Calculated properties

BaSrSi4O4N4 (P1); r2SCAN; highest polar LO phonon frequency 1090 1/cm